Calculated properties

1. paramelaconite (Cu₄O₃), Ge on the Cu site (Ge_Cu) (4-fold site), site fraction 1/16: HISS net spin moment of the cell 7 μB, largest spin moment on one atom 0.760 μB
2. GaFeV (110) in I4mm, no. 107, 6.0 Å thick: HSE06 hybrid DFT density of states within about 0.2 eV of the Fermi level 0.623 states/eV per atom
3. CdLiPSe₄ (100) in I4̄, no. 82, 6.2 Å thick: r2SCAN meta-GGA ionization energy 6.2 eV
4. Ba2Ir3O8 in C2/m, Cl substituting for O (site 2 of 3), 1 in 16: r2SCAN+D3(BJ)-ATM (remark: doubtful: the average over energy may be far from the value at the Fermi level itself, and can even change the other way) density of states within about 0.4 eV of the Fermi level 0.388 states/eV per atom
5. W2MoS4Te2 in Cm, sheet, 2 layers: SG4 (remark: doubtful) electron effective mass 0.64 electron masses
6. cinnabar-type CdTe in P3121, Mo substituting for Cd, 1 in 12: MS0 net spin moment of the cell 2.001 μB, largest spin moment on one atom 1.714 μB
7. Cu₂BaP₂ (100) in I4/mmm, no. 139, 7.9 Å thick: r2SCAN meta-GGA mean distance to the nearest neighbour 2.483 Å, distance between the film's outermost nuclei 5.952 Å, shortest distance between two atoms 2.232 Å
8. Ga₂In₉Mg in P4/mmm, no. 123, neutral Ar at an interstitial site (Arᵢ), cell size N_atoms = 24: SG4 density of states within about 0.4 eV of the Fermi level 0.401 states/eV per atom
9. Ag₂Au₃Pt₂ in C2/m, no. 12: DFT (PBEsol) density of states within about 0.2 eV of the Fermi level 0.424 states/eV per atom, shear modulus (Hill average) 44.12 GPa, Young's modulus (Hill average) 122.5 GPa, Poisson's ratio (Hill average) 0.388, longitudinal speed of sound in a polycrystal 3.713 km/s, transverse speed of sound in a polycrystal 1.589 km/s
10. Ge₉Si₂C in P3m1, no. 156, Bi on the Si site (Bi_Si) (site 2 of 2), site fraction 1/6: GFN1-xTB (tight binding) density of states within about 0.4 eV of the Fermi level 0.174 states/eV per atom
11. YInGaN3, (100) film, about 11 Å thick (on the ordered crystal's own axes): HISS electron affinity 3.8 eV
12. CrRh7 in Fm-3m: HISS density of states within about 0.4 eV of the Fermi level 0.663 states/eV per atom, spin polarisation near the Fermi level 7.27 %, largest spin moment on one atom 3.598 μB
13. Rb₂N₃I (100) in P4/mbm, no. 127, 6.2 Å thick: HSE06 hybrid DFT electron affinity 1.2 eV
14. PbSnGe₆Se₆Te₂ in Pm, no. 6: WC (remark: doubtful: it includes the strain energy of another functional's geometry) energy of mixing from SnGe3Se3Te and PbGe3Se3Te in the R3m structure 0.242 meV/atom
15. GaAlSe3 in C2/m, sheet, 2 layers: r2SCAN+D3(BJ) electron affinity 4.3 eV
16. ZnTi₂N, (101̄0)-oriented slab, t ≈ 13 Å, outermost Ti atoms replaced with Hf: optPBE-vdW work function 4.0 eV
17. cadmium tin diphosphide chalcopyrite, Ca on the Sn site (Ca_Sn), site fraction 1/10: DFT (PBEsol) (remark: doubtful: the moment doesn't fit the electron count, so bands are partly filled on this k-mesh) net spin moment of the cell 1.061 μB, largest spin moment on one atom 0.075 μB
18. Ni₂Y₂Te (112̄0) in P6̄m2, no. 187, 8.0 Å thick: r2SCAN meta-GGA surface energy 1.2 J/m²
19. Al₈RhIr₂ (001) in Immm, no. 71, 17.1 Å thick: DFT (PBEsol) work function 4.7 eV
20. Ti₂Si in I4/mcm, no. 140: BLYP computed band gap 0.0 eV
21. HgBe₃Te₄ in P4̄3m, no. 215: WC formation energy -0.3 eV per atom
22. Cd₆Se₅Te in P31m, no. 157: bond-order (force field) bulk modulus 43 GPa
23. SnSc₇GeTe₂ in Cm, no. 8: DFT (PBEsol) computed band gap 0.0 eV
24. CoTi₂ in I4/mcm, no. 140, neutral vacant Ti site (Va_Ti), supercell of 24 atoms, under cobalt-rich conditions: r2SCAN meta-GGA formation energy 2.1 eV